First-principles data

According to HSE06 on r2SCAN geometries, an O atom (bonded to 2 In and 1 Zn; 2.55 Å from the defect) at interstitial H (charge -1; as a hydroxyl; nearest metals Zn at 2.4 Å, In at 2.7 Å, In at 2.8 Å, Zn at 2.9 Å and In at 2.9 Å) in InGaZnO<sub>4</sub> (amorphous, low density, 4.75 g/cm³) (remark: such values missed their lab check; a learned potential made the glass; metals trap two of the electrons, and in HSE06 such forms are almost never as stable as charge +1; includes a lasting rearrangement of the glass) has a quadrupole coupling C_Q of ¹⁷O of 5.72 MHz.